With HSE06 hybrid DFT, we obtain for the (100) face of InAuSr in #62 (11.5-Å-thick slab) (remark: doubtful: it includes the strain energy of another functional's geometry) a γ_surf of 0.8 J m⁻². With DFT (PBEsol), we obtain for Mo2Fe in Fmmm (remark: doubtful: the cells may differ in a second way, such as a distortion that only some of them made, so their differences needn't come from the stated change) a near-Fermi-level density of states (DOS, window half-width ≈ 0.4 eV) of 1.044 states/eV per atom. Calculations on GaRhLa in #129 with r2SCAN meta-GGA yield a heat of formation of -0.8 eV atom⁻¹. With SG4, we obtain for the (010) face of Zn6Cu5Pd in #65 (17.2-Å-thick slab) (remark: doubtful: it includes the strain energy of another functional's geometry) a γ_surf of 1.6 J m⁻². Calculations on the (110) face of SnFeMn2 in #216 (8.4-Å-thick slab) with r2SCAN meta-GGA yield a near-Fermi-level density of states (DOS, window half-width ≈ 0.2 eV) of 0.592 states/eV per atom, a spin polarization P close to the Fermi level of -34.56 % and a highest spin moment of any atom of 4.127 Bohr magnetons. With DFT (PBEsol), we obtain for a neutral titanium-on-niobium antisite in Ru6Nb2TaTi3 in #164 (calculated in a cell of 36 atoms) a near-Fermi-level density of states (DOS, window half-width ≈ 0.4 eV) of 1.034 states/eV per atom. Calculations on Pd2ZrLaSb2 in #164 with r2SCAN+SOC yield a near-Fermi-level density of states (DOS, window half-width ≈ 0.2 eV) of 0.513 states/eV per atom. Calculations on BaSeAs2O8 in #12 with BLYP+D3 yield an atomic volume of 16 Å^3/atom. Calculations on the (11-20) surface of RbSbTe2 in R3m (4.4 Å film) with HSE06 hybrid DFT yield a calculated smallest valence-to-conduction band gap at the same k-point of 2.288 eV. Calculations on a neutral boron interstitial defect in Pd9MnTi2 in #123 (calculated in a cell of 48 atoms) with r2SCAN meta-GGA yield a near-Fermi-level density of states (DOS, window half-width ≈ 0.4 eV) of 0.367 states/eV per atom, a spin polarization P close to the Fermi level of 12.53 %, a total magnetization of the cell of 17.79 Bohr magnetons and a highest spin moment of any atom of 4.157 Bohr magnetons. With DFT-LDA, we obtain for the (110) face of Bi2AgF8 in #12 (7.0-Å-thick slab) an E_vac − E_F of 7.0 eV. With DFT-LDA, we obtain for the (010) face of Zr2YCa3N6 in #12 (5.0-Å-thick slab) an E_vac − E_F of 3.5 eV.